Computed values

RPBE//rev-vdW-DF2 predicts that the reaction CHNH* → CNH* + H* on Al/Ru-terminated RuAl(110) has an energy barrier for the surface reaction from the adsorbed initial state of 0.66 eV.

r2SCAN meta-GGA predicts that N-on-O substitutional defect near the amorphous SiO₂/amorphous InGaZnO₄ heterointerface (1.3 Å into the amorphous SiO2 from interface 1, at a site bonded to 2 Si + 1 Zn) (remark: one site in one model; shallow levels aren't counted) has an equilibrium charge state for EF = E_VBM of a-InGaZnO₄ of 0.00 e and a q at EF = E_CBM of amorphous InGaZnO₄ of -1 e.

r2SCAN meta-GGA predicts that Be diffusion by exchange with a vacancy in iridium (space group Fm3̄m) (on Ir's site, paired with a vacancy of Ir) has a Q_Bader(Be), lowest-energy state of 1.62 e, a m_Be, lowest-energy state of 0 μB, a ΔV_rel (ground state) of -8.9 Å³ and a closest Be-Ir contact in the lowest-energy structure of 2.65 Å.

r2SCAN meta-GGA gives a near-interfacial O_i defect in a heterostructure of a-Al₂O₃ on bixbyite In₂O₃(001) (7.5 Å into the bixbyite In2O3 from interface 1, bonded to 1 In + 2 O at charge +2, bonded to 4 In at charge -2) (remark: one site in one model; shallow levels aren't counted; the defect moves or rebonds away from this site; its depth differs with its charge) a q_stable (EF = E_VBM of bixbyite In₂O₃) of 0.00 e and a lowest-energy charge state when the Fermi level lies at the conduction band edge of bixbyite In₂O₃ of -2 e.

r2SCAN meta-GGA predicts that wurtzite Al₀.₇₅Sc₀.₂₅N alloyed with Mg and Hf at 2.08% and 2.08% of the cation sites, respectively (stress-free, one quasi-random Al34Sc12HfMgN48 cell, uniform polarization reversal through the layered hexagonal structure) (remark: not checked against measurements) has a polarization switching barrier of 116.6 meV per formula unit, a ΔE between final and initial polarization states, E_final − E_initial, with dopants kept on their original sites of 6.9 meV per formula unit and a spontaneous polarization Ps (half the switched charge along c) of 115.3 μC/cm2.

DFT (PBEsol) gives the band of the torsion of OH bonded to Ru (mixed with the torsion of OH bonded to Si; one mode per cell) at the reacting site after the step O-Ru(C5H5)* + H2O → O-Ru(OH)* + CpH (earlier: RuCp2 binds at O-H and loses Cp as CpH) on α-cristobalite SiO2(101) with 4.9 single silanols per nm² (1.6 nm² cell) (remark: not checked against measurements; the product may have lower forms; less sure, as it couples to atoms that were held) an IR intensity per cell from the dynamic dipole normal to the surface of 11 km/mol.

ωB97M-V/SMD//B3LYP-D4 predicts that the second intermediate in the aqueous cleavage of the Si-N bond of Si(NHSiH3)(OH)2-NHSiH3 (a cluster model of silicon nitride) by HF2⁻ with NH4⁺ (3 further explicit waters, etchant at 1 mol/L, its parts already together, associative path; at this point: adduct) has a Si–N(leaving group) Wiberg bond index of 0.41, an IAO charge on the central Si atom of 1.84 e, a leaving N atom charge (IAO) of -0.95 e and a new-bond Si–F Wiberg index of 0.49.

optB86b-vdW on r2SCAN geometries gives Pt at the Al position in purple plague (space group Fm3̄m) (rich limits set by the pure elements or spontaneous vacancies, ignoring other compounds) (remark: not checked against measurements) a dissolution energy of Pt from bulk Pt (Au-rich) of -0.19 eV and a dissolution energy of Pt from bulk Pt (Al-rich) of 0.47 eV.

transition-state theory on RPBE with r2SCAN+rVV10's prefactor predicts that a single W adatom on Ta(110) with 0.25 ML Ga substituted into the top layer (remark: not checked against measurements; the added element's arrangement is assumed) has a single-path hopping rate in the most favourable direction at 25 °C of 3.6e-12 s⁻¹, a single-path hopping rate in the most favourable direction at 100 °C of 2.4e-07 s⁻¹, a single-path hopping rate in the most favourable direction at 250 °C of 0.074 s⁻¹ and a single-path hopping rate in the most favourable direction at 400 °C of 82 s⁻¹.

HSE06 hybrid DFT predicts that Be at the Hf position in monoclinic hafnium oxide (remark: this charge state isn't settled) has a displacement of Be from the lattice site in charge state +2 of 1.09 Å.

binary-encounter-Bethe (BEB) theory on G0W0 levels//ωB97X-D3(BJ) predicts that gaseous InCl3(NHMe2) (name: trichloro(dimethylamine)indium) (remark: this method missed its lab check) has a total electron ionization (EI) cross-section maximum of 22.4 Å².

DD-r2SCAN gives a complex of Zn at the In position and a H interstitial in bixbyite indium oxide (on the In site with 6 O neighbours at a mean 2.19 Å, net spin 1 μB at charge +1 and 0 μB at charge 0, in a metastable form at charge +1) (remark: the carrier changes its orbital on the way; the host also self-traps holes; such barriers missed their lab check, and real ones can be far lower) an Eb (Marcus), hole capture, q = 0 of 0.01 eV.

PBEsol ΔSCF on r2SCAN+rVV10 geometries gives a surface O atom (bonded to 4 Mg, and to Hf of the adsorbate; 0.4 Å above the adsorbate-free surface's top heavy atom) beside intact adsorbed Hf(NEtMe)4 on bare MgO (100) substrate (coverage 0.71 per nm²) (remark: its lab check passed, but had no case like this) an O 1s binding energy (referenced to the vacuum level of the adsorbate-free surface, calibrated to one measured line) of 534.18 eV and an O 1s core-level shift with respect to the substrate line of 0.14 eV.

r2SCAN+rVV10 gives the reaction Si-O + HCl → Si-Cl + H-O of one molecule with one Si-O bond in glassy HfSiO₄ (at one 1.57 Å bond picked for a low transition state, with the attacked Si bonded to 4 O, and the leaving O to 1 Si and 1 Hf at an angle of 163° to the bond, in the product) (remark: a learned potential made the glass; other bonds change too; the molecule splits at another bond first; the attacked bond doesn't fully break) a net Bader charge of the silicon atom under attack of 3.21 e, a Bader charge q(O) of the leaving atom of -1.42 e, a Bader charge on the Cl atom of the molecule of -0.74 e and a transferred-H Bader charge of 0.65 e.

harmonic transition-state theory on rev-vdW-DF2 gives the reaction Ni(CH2CHCH2)* → Ni* + CH2CHCH2* on Ni/Si-terminated NiSi(010) (axes b < a < c) (remark: this method missed its lab check on barriers; only an estimate, as no saddle converged) a log10 of the rate constant of the forward reaction in s⁻¹ at 200 °C of 5.2, a log10 of the rate constant of the forward reaction in s⁻¹ at 300 °C of 6.6, a log10 of the rate constant of the forward reaction in s⁻¹ at 400 °C of 7.6 and a log10 of the reverse reaction rate per site in s⁻¹ at unit coverages and 300 °C of 7.0.

RPBE on rescaled r2SCAN geometries gives a suspended (110)-oriented film, 1.31 nm in thickness, of Ru₂Al₃ (space group I4/mmm) (6 atomic layers, 300 K, current along [1-10]) (remark: not checked against measurements) a G_ball/W of 8.16 G₀/nm, a ballistic Landauer conductance per cross-sectional area G/A of 0.478 ×10¹⁵ S/m², a ballistic conductance per unit area relative to bulk of 0.954 and a σ/σ_bulk (same constant τ) of 0.602.

r2SCAN meta-GGA gives an In atom (bonded to 5 O; 3.42 Å from the defect) at interstitial H (charge -1; as a hydroxyl; nearest metals Ga at 2.6 Å, In at 2.7 Å, In at 2.8 Å, In at 3.0 Å and In at 3.4 Å) in amorphous indium gallium zinc oxide with an atomic ratio of In:Ga:Zn = 3:2:1 (remark: such values missed their lab check, which had only other elements; a learned potential made the glass; it may ionize in a larger cell; metals trap two of the electrons, and in HSE06 such forms are almost never as stable as charge +1) an indium-115 quadrupolar coupling C_Q of 286 MHz and an EFG asymmetry parameter η of 0.85.

optB88-vdW on rev-vdW-DF2 geometries predicts that an ordered monolayer of the alcohol C10H5F17O (R-OH → RO* + ½ H2, R = 1H,1H,2H,2H-perfluorodecyl) on pristine Ni(111) (3.21 molecules per nm², 1 per cell) (remark: not checked against measurements) has a reaction energy per molecule relative to the uncoated surface and gas-phase molecules (negative = favorable) of -1.80 eV.

r2SCAN meta-GGA predicts that Na diffusion by exchange with a vacancy in zirconium diboride (space group P6/mmm) (on Zr's site, paired with a vacancy of Zr) (remark: this method missed its lab check; may not be converged with the cell's size; a lower, disordered structure isn't counted) has a diffusion activation energy at constant vacancy concentration of 5.40 eV.

r2SCAN+rVV10 gives the reaction O-H* + In(acac)3 → O-In(acac)2* + Hacac (first ligand exchange) on hydroxylated rutile SnO2(110), with 4.7 terminal OH and 4.7 bridging OH per nm² (1.29 nm² cell) (remark: sensitive to the slab's thickness) a r(In-O), bond formed, in the product geometry of 2.14 Å.

LC-ωPBE-D3(BJ)/SMD//B3LYP-D4 gives the reaction of aqueous HF with SiH(SiH₃)₂-H (a cluster model of silicon) that breaks the Si-H bond (2 further explicit waters, etchant at 1 mol/L, an alternative to the lowest path found, direct path with no adduct) (remark: this method missed its lab check) a ΔG‡ at 25 °C (maximum rise in G from the reactants or any prior minimum) of 135.4 kJ/mol.

RPBE on r2SCAN geometries gives Ca impurity in iridium monosilicide (space group Pnma) (rich limits set by the pure elements or spontaneous vacancies, ignoring other compounds) (remark: the same calculation in r2SCAN missed its lab check; may not be converged with the cell's size; this route is in doubt) an equilibrium activation energy Q for diffusion via Si vacancies in the Ir-rich limit, measured from its lowest-energy site of 2.23 eV and an activation energy for Si-vacancy-mediated diffusion at equilibrium under Si-rich conditions, referenced to the most stable site of 5.75 eV.

HSE06 ΔSCF on r2SCAN+rVV10 geometries gives a C atom (bonded to 3 H and Si; C-Si 1.85 Å; one of 2 alike) of intact adsorbed SiMe3(OMe) on clean α-Al₂O₃(0001) surface (coverage 0.73 per nm²) (remark: not checked against measurements; at best metastable, as a reacted form is lower) a C 1s XPS binding-energy shift relative to C bonded to 3 H and Si in gas-phase trimethylmethoxysilane of -0.29 eV.

binary-encounter-Bethe (BEB) theory on G0W0 levels//ωB97X-D3(BJ) predicts that gaseous GaCl2(NSi2H6) (name: dichloro(disilylamido)gallium) (remark: not checked against measurements) has an ionization rate constant Kiz for Maxwellian electrons at Te = 2 eV of 3.4e-16 m³/s, an ionization rate constant Kiz for Maxwellian electrons at Te = 3 eV of 3.4e-15 m³/s, an ionization rate constant Kiz for Maxwellian electrons at Te = 5 eV of 2.5e-14 m³/s and an ionization rate constant Kiz for Maxwellian electrons at Te = 10 eV of 1.4e-13 m³/s.

DD-PBE0 on HSE06 geometries predicts that Mg on B's site next to interstitial H in h-BN (space group P63/mmc) (at the measured lattice, charge -1, spin 1/2, about Cs symmetry, nucleus: N with 2 B at 1.39 to 1.40 Å and 1 Mg at 1.95 Å, 3.97 Å from the atom with the most spin, mean of 2 alike) (remark: this charge is never the stable one) has a ¹⁴N Fermi contact hyperfine constant of 0.88 MHz, a nitrogen-14 anisotropic hyperfine parameter (A∥ − a)/2 of 0.19 MHz, a ¹⁴N quadrupole coupling constant e²qQ/h of -2.83 MHz and a Voronoi spin population of the atom of 0.002 electrons.

ωB97X-D3(BJ) gives MoO₂F₂(g) + (CH₃)₃CNH₂(g) → MoO₂((CH₃)₃CNH)F(g) + HF(g) an entropy change of the reaction at 298 K and 1 bar of -26.8 J/(mol K) and a zero-point energy correction to the reaction enthalpy of -7.8 kJ/mol.

DD-PBE0 on HSE06 geometries gives a complex of P at the C position and Sc at the Si position in 4H-silicon carbide (4H polytype, charge +1, spin 1/2, on the quasi-cubic site of C and the quasi-cubic site of Si, about Cs symmetry, nucleus: Si with 4 C at 1.87 to 1.89 Å, 4.48 Å from the atom with the most spin, mean of 2 alike) a Voronoi spin population of the atom of 0.011 electrons.

PBEsol on r2SCAN geometries gives P_Mo in a-MoN (mean over sites) (remark: not checked against measurements; a learned potential made the glass; some hops don't start from their lowest state; some hops end in hardly any well; sites were chosen for an easy hop of the host's atom) an energy barrier for hopping into an adjacent Mo vacancy of 1.03 eV.

DFT (PBEsol) gives a complex of an O interstitial and a vacancy on the La sublattice in lanthanum disilicide (space group I4₁/amd) (remark: not checked against measurements; probably only metastable against splitting into two defects) a formation energy relative to the most stable O site in the extreme La-rich limit, where a native defect has zero formation energy of 3.43 eV, a formation energy relative to the most stable O site in the extreme Si-rich limit, where a native defect has zero formation energy of 0.36 eV and a ΔEf relative to the most stable O site (midpoint chemical potentials) of 1.82 eV.

PBEsol ΔSCF on r2SCAN geometries predicts that a complex of a Sb substitutional and a Sn substitutional in diamond-cubic germanium (space group Fd3̄m) (at the measured lattice, charge +1, atom: Ge with 3 Ge at 2.44 to 2.45 Å and 1 Sb at 2.61 Å, 2.6 Å from the defect) (remark: such values missed their lab check; one k-point can split like atoms by about 0.3 eV) has a change in germanium 2p binding energy from its perfect-crystal value of 0.39 eV.

r2SCAN meta-GGA predicts that an O atom (of a hydroxyl; neighbours Ga at 1.90 Å (which has 4 O), In at 2.22 Å (6 O), In at 2.47 Å (6 O); H at 1.038 Å; 1.04 Å from the defect) at interstitial H (charge -1; as a hydroxyl; nearest metals Ga at 2.3 Å, Ga at 2.4 Å, In at 2.8 Å, In at 2.8 Å and Zn at 2.9 Å) in amorphous indium gallium zinc oxide with an atomic ratio of In:Ga:Zn = 1:1:2 (remark: not checked against measurements; a learned potential made the glass; it may ionize in a larger cell; metals trap two of the electrons, and in HSE06 such forms are almost never as stable as charge +1; includes a lasting rearrangement of the glass; without the cell's charged background, about 0.2 eV higher per unit of positive charge; with the core hole its sign may differ) has a ΔEB(O 1s, initial state) with respect to the pristine-film O average of 0.92 eV and an initial-state contribution to the O 1s binding energy shift, referenced to the same atom with no defect present of 0.66 eV.

PW6B95-D3(BJ)//ωB97X-D3(BJ) predicts that the gas-phase abstraction Zr(N(CH3)2)4 + H → Zr(CH3NCH2)(N(CH3)2)3 + H2 (remark: the same calculation in ωB97M-V missed its lab check on transition metals' reaction enthalpies) has an enthalpy change from reactants to products at 298 K of -74.3 kJ/mol.